Computed values

| crystal | symmetry | theory | result |
|---|---|---|---|
| Hf<sub>4</sub>O<sub>11</sub>Sr<sub>4</sub> | #25 | DFT (PBEsol) | cell volume per atom 14.2 Å³/atom |
| Ga<sub>2</sub>In<sub>3</sub>PSb<sub>4</sub> | #44 | r2SCAN meta-GGA | ΔH<sub>f</sub> -0.22 eV/atom |